[r2SCAN+SOC] rubidium calcium bromide (RbCaBr3) (space group Pnma, #62): r2SCAN gap with the coupling = 5.34 eV
[r2SCAN] strontium zinc tantalate (Sr3ZnTa2O9) (space group P-3m1, #164): quadrupole coupling size (Ta) = 221 MHz, highest NQR line (Ta) = 47.3 MHz
[r2SCAN] CuGeSiP3 (space group Cm): plasma frequency = 0.55 eV, rms Fermi velocity = 2.42 ×10⁵ m/s, resistivity times mean free path = 428 ×10⁻¹⁶ Ω m², lowest plasma frequency = 0.30 eV, highest plasma frequency = 0.82 eV, resistivity times mean free path along best axis = 209 ×10⁻¹⁶ Ω m²
[r2SCAN] FeCu3Zn4 intermetallic (space group P4/mmm, #123): magnetic moment = 0.00 μB per atom
[r2SCAN] lanthanum yttrium phosphide LaY2P3 (space group P-3m1, #164): states at the Fermi level = 0.061 per eV per atom
[r2SCAN] Fe2Rh3Si (space group Cmmm): nearest neighbours (Rh–Si) = 2.48 Å, nearest neighbours (Fe–Rh) = 2.52 Å
[r2SCAN] Mg5Pd intermetallic (space group Cmmm, #65): states at the Fermi level = 0.28 per eV per atom
[r2SCAN] Zr4FeCu3 (space group P4/mmm): elastic constant (C11) = 178 GPa, elastic constant (C12) = 91.1 GPa, elastic constant (C13) = 98.9 GPa, elastic constant (C33) = 169 GPa, elastic constant (C44) = 35.5 GPa, elastic constant (C66) = 35.9 GPa